{"compound": "Sc-substituted rutile TiO₂ (8-f.u. supercell, 2 Sc_Ti, 1 oxygen vacancy)", "system": "IrO₂-clamped (101) epitaxial film, most stable arrangement identified, space group P1, ideal rutile axis convention, fixed-strain monodomain values at 0 K", "method": "PBEsol", "remark": "the same calculation in r2SCAN+rVV10 missed its lab check; undoped rutile TiO2 comes out much too soft", "lowest principal static permittivity": 22.0, "middle principal static permittivity": 40.9, "highest principal static permittivity": 52.0}
{"compound": "perovskite CaTiO₃ with 1 V_Ti + 2 V_O per 8 f.u.", "system": "stress-free P1 cell, most stable ordering found, pseudocubic frame with a ≤ b ≤ c, single-domain state at 0 K, strain held fixed", "method": "PBEsol", "remark": "the same calculation in r2SCAN+rVV10 missed its lab check; the cell is polar, so this may be a frozen ferroelectric's response; r2SCAN+rVV10 overestimates undoped CaTiO3's permittivity", "lowest principal static permittivity": 69.5, "middle principal static permittivity": 82.5, "highest principal static permittivity": 91.0}
{"compound": "perovskite LaScO3", "system": "(111) film at +2% biaxial strain, space group P21/c, pseudocubic axes a ≤ b ≤ c, single domain at 0 K and fixed strain", "method": "LDA", "remark": "not checked against measurements", "lowest principal static permittivity": 29.3, "middle principal static permittivity": 31.2, "highest principal static permittivity": 35.3}
{"compound": "yttrium- and tantalum-doped TiO₂ anatase (1 Y and 1 Ta in place of titanium in 16 formula units)", "system": "energetically most favorable arrangement found, stress-free cell (P1), referred to ideal anatase axes with a ≤ b, mechanically clamped single-domain response at 0 K", "method": "r²SCAN+rVV10 with PBEsol's Born charges and ε∞", "remark": "this method missed its lab check; the cell is polar, so this may be a frozen ferroelectric's response", "lowest principal static permittivity": 25.7, "middle principal static permittivity": 53.8, "highest principal static permittivity": 61.2}